DFT results

r2SCAN meta-GGA predicts that PtV5 (C2/m, no. 12) has an intensity reflection coefficient at 450 nm of 56 %, an intensity reflection coefficient at 550 nm of 58 %, an intensity reflection coefficient at 633 nm of 64 % and an intensity reflection coefficient at 650 nm of 65 %.

r2SCAN meta-GGA predicts that Ni4Ti2HfAs4 (Pm, no. 6) has a stiffness coefficient c11 of 228 GPa, a stiffness coefficient c12 of 104 GPa, a stiffness coefficient c13 of 96.6 GPa, a stiffness coefficient c22 of 236 GPa, a stiffness coefficient c23 of 112 GPa and a stiffness coefficient c33 of 280 GPa.

r2SCAN meta-GGA predicts that ordered RhIn0.2Ga0.8 (P4/mmm, no. 123) has a ΔEf of -0.69 eV per atom.

r2SCAN meta-GGA predicts that InCuAg2Se4 (I-42m, no. 121) has a λ at the reflectance dip of 600 nm and a reflectance at the local minimum of the reflection spectrum of 26 %.